Calculated properties

Compound, Case, Theory, Remark, Result
"Si(001)-(2×1):Cl surface, apart from the reacting sites", "reaction Cl* + H* → HCl(g) (recombinative desorption) at the two atoms of one dimer (Ge-Cl and Ge-H), surface supercell of 2.36 nm²", ωB97M-V//r²SCAN+rVV10 with a CCSD(T) cluster correction, r2SCAN+rVV10 missed its lab check on barriers, "E_act 1.89 eV; reverse reaction barrier relative to the adsorbed product state 0.25 eV; Ea,overall incl. desorption (largest energy increase from any state to a later one) 2.09 eV"
amorphous SiO2 with a surface OH concentration of 4.1 × 10¹⁴ cm⁻², "etch step (*O)2Si(OH)2 + H2O(g) → (*O)Si(OH)3 + *OH (H2O breaking the Si-O back bond, with a neighbouring group of the surface as the proton's relay; once the site has reacted with 1 H2O), Si site with initial Si-O bond lengths of 1.61, 1.63, 1.63 and 1.63 Å, cleavage of the 1.63 Å bond, 1.45 nm² surface cell", HSE06-D3(BJ)//r²SCAN+rVV10 with a ωB97M-V cluster correction, "r2SCAN+rVV10 missed its lab check on barriers; one patch of a glass that a learned potential made; one site of one small amorphous model; the surface is metastable, as it has a lower form", energy barrier from the adsorbed reactants to the transition state 2.05 eV; ΔE‡ measured from the separated reactants 1.35 eV; energy barrier for the reverse reaction 1.59 eV
hydrogen-passivated Si(100)-2×1 surface with one hydrogen atom on each dimer atom, "etch step (*Si)2(*SiH)Si(OH) + H2O(g) → (*Si)(*SiH)Si(OH)2 + *SiH (H2O breaking the Si-Si back bond), in-plane cell area of 1.18 nm²", HSE06-D3(BJ)//r²SCAN+rVV10 with a ωB97M-V cluster correction, r2SCAN+rVV10 missed its lab check on barriers, energy barrier from the adsorbed reactants to the transition state 1.63 eV; ΔE‡ measured from the separated reactants 1.18 eV; energy barrier for the reverse reaction 1.57 eV
bare W(110) slab, "reaction C4H12NSi* + H2O → C4H13NSi + OH* at a full inhibitor layer of bis(dimethylamino)dimethylsilane (bound by SiMe2(NMe2)2 → SiC4H12N* + C2H6N*; 1.3 per nm²), supercell area of 1.48 nm²", rev-vdW-DF2//r²SCAN+rVV10, r2SCAN+rVV10 missed its lab check on layers' densities and losses; the products lie above the transition state, Ea from the adsorbed state 0.23 eV; transition-state energy referenced to the reactants at infinite separation 0.04 eV
clean Ge(001) 2×1, "reaction AsH3(g) → AsH2* + H* (dissociative adsorption) at the two atoms of one dimer (bare Ge and bare Ge), surface supercell of 2.56 nm²", RPBE//r²SCAN+rVV10, r2SCAN+rVV10 missed its lab check on barriers, activation barrier from the adsorbed state 0.72 eV; apparent barrier referenced to separated reactants 0.51 eV; activation energy for the back reaction 1.52 eV
amorphous HfO2 with 6.7×10¹⁴ OH/cm², "reaction O-H* + SiMe2(NMe2)2 → O-SiMe2(NMe2)* + HNMe2 (SiMe2(NMe2)2 = bis(dimethylamino)dimethylsilane), supercell area of 1.19 nm²", ωB97M-V//r²SCAN+rVV10, r2SCAN+rVV10 missed its lab check on barriers; one patch of a glass that a learned potential made, Ea from the adsorbed state 0.82 eV; transition-state energy referenced to the reactants at infinite separation -0.57 eV
hydroxylated MgO(111) whose bridging OH density is 13.1 nm⁻², "reaction OH* + MeSO3H → O3SMe* + H2O (surface group's replacement), surface supercell of 0.91 nm²", RPBE//r²SCAN+rVV10, not checked against measurements; a higher saddle may lie on the way; a lower path may exist; the saddle covers only a later part of the step; the saddle may be that of another motion, energy barrier measured from the start of the path 0.44 eV; apparent barrier referenced to separated reactants -0.43 eV; reverse activation barrier with an intermediate as starting state 0.08 eV
hydroxylated α-Al2O3(0001) surface (15.3 bridging OH nm⁻²), "reaction O-H* + SiPh(OMe)3 → O-SiPh(OMe)2* + MeOH (first ligand exchange), surface supercell of 1.37 nm²", ωB97M-V//r²SCAN+rVV10, r2SCAN+rVV10 missed its lab check on barriers; a higher saddle may lie on the way, "activation barrier from the adsorbed state 1.45 eV; apparent barrier referenced to separated reactants 0.22 eV; reverse reaction barrier relative to the adsorbed product state 1.60 eV; Ea,overall incl. desorption (largest energy increase from any state to a later one) 1.45 eV"
bare TiN(100), "reaction Hhfac → hfac* + H* (by O-H scission, with the H going to the surface's N; Hhfac = hexafluoroacetylacetone (enol)), 1.16 nm² cell", rev-vdW-DF2//r²SCAN+rVV10, r2SCAN+rVV10 missed its lab check on barriers, Ea from the adsorbed state 0.74 eV; transition-state energy referenced to the reactants at infinite separation -1.97 eV
"OH/NH-terminated β-Si3N4(0001) (6.0 OH/nm², 6.0 NH/nm²)", "etch step (*N)2(*NH)Si(OH) + HF(g) + HF(g) → (*N)2SiF(OH)···*NH2 + HF(g) (HF adding across the Si-N back bond (to *NH), with a second HF as the proton's relay), in-plane cell area of 1.50 nm²", HSE06-D3(BJ)//r²SCAN+rVV10, "r2SCAN+rVV10 missed its lab check on barriers; a higher saddle may lie on the way; the surface is metastable, as it has a lower form", "energy barrier from the adsorbed reactants to the transition state 0.99 eV; ΔE‡ measured from the separated reactants -0.09 eV; back-reaction barrier from an intermediate 0.73 eV; effective activation energy Ea,eff (largest rise from any state to any subsequent state, desorption included) 1.58 eV"
"hydroxylated monoclinic ZrO2(-111), with 4.5 bridging OH per nm², carrying the product of O-H* + MoO2Cl2 → O-MoO2Cl* + HCl", "reaction MoO2Cl* + H2 → MoHOCl(OH)*, supercell area of 1.33 nm²", optB88-vdW//r²SCAN+rVV10, not checked against measurements; the precursor's own reaction is doubtful, Ea from the adsorbed state 1.78 eV; transition-state energy referenced to the reactants at infinite separation 1.60 eV; adsorbed-product state energy with respect to the isolated reactants 0.53 eV